Calculated properties

In3PSbAs in Pmm2 / DFT (r2SCAN) / E_mix (ref. In3PAs2 and In3PSb2, both Pmm2): 3.856 meV per atom
In6P2SbAs3 in Pm / DFT (PBEsol) / E_mix (ref. In3PAs2 and In3PSb2, both Pmm2): 6.497 meV per atom
In6P2Sb3As in Pmm2 / AM05 (remark: doubtful: it includes the strain energy of another functional's geometry) / E_mix (ref. In3PAs2 and In3PSb2, both Pmm2): 13.14 meV per atom